Computed values

Within r2SCAN meta-GGA, rhombohedral RbPrO2 (rubidium praseodymium oxide) (space group R-3m, No. 166) is found to have an average volume per atom of 19.3 Å3/atom. tetragonal Ti4N5H (space group I4, No. 79) was studied in r2SCAN meta-GGA, where its modulus of elasticity in shear equals 177 GPa and its Young modulus equals 428 GPa. Zn2Sn2Sb3As (space group C2) was studied in r2SCAN+rVV10, where its net spin moment equals 0.00 μ_B/atom. trigonal Ti2SnO6 (titanium tin oxide) (space group P-31m, No. 162) was studied in r2SCAN meta-GGA, where its calculated density equals 5.33 g/cc, its energy above the convex hull of competing phases equals 45 meV atom⁻¹ and its E_coh equals 6.09 eV/atom. Within r2SCAN meta-GGA, orthorhombic AlSi2C2N (space group Pmn2_1, No. 31) is found to have an energy above the convex hull of competing phases of 43 meV atom⁻¹. Within r2SCAN+rVV10, a rhombohedral ordered SnTe0.5Se0.5(10-14) slab (space group R3m, No. 160) is found to have a surface energy σ of 0.33 J m-2. hexagonal Ca4Al2Sb2Se3 (space group P6_3/mmc, No. 194) was studied in HSE06 hybrid DFT, where its theoretical electronic band gap equals 1.29 eV. BaLaPd2 (space group Pmmn) was studied in r2SCAN meta-GGA, where its Wulff-averaged surface energy equals 0.44 J m-2, its Wulff area ratio A_{hkl}/A_total for the dominant form equals 53 %, its Wulff shape flatness equals 2.41, its elongation ratio of the Wulff shape equals 1, its sphericity of the Wulff shape equals 0.79 and its nanoparticle formation energy (size 5 nm) equals -0.591 eV/atom. A (01-1)-oriented surface of triclinic Zn2Sn3Ta2O13 (zinc tin tantalum oxide) (space group P-1, No. 2) was studied in r2SCAN meta-GGA, where its surface energy σ equals 1.30 J m-2. a monoclinic Ca4ScGaAl2O10(010) slab (space group P2_1/c, No. 14) was studied in r2SCAN meta-GGA, where its surface energy σ equals 1.42 J m-2. a trigonal Ca23GeSb8(BO3)8(0001) slab (space group P3, No. 143) was studied in r2SCAN meta-GGA (remark: may be polar), where its surface energy σ equals 1.19 J m-2. The (001) surface of Re5Fe2Al3Sb2 (space group I4mm) was studied in r2SCAN meta-GGA (remark: on the first side of (001), next to Sb), where its energy barrier for dissociating gaseous H2 on the surface (r²SCAN) equals 2.19 eV, its transition-state energy E_TS for dissociative adsorption of H2 (r²SCAN) equals 2.19 eV and its r2SCAN final-state (FS) energy of H2 split into neighbouring adsorbates equals 1.85 eV.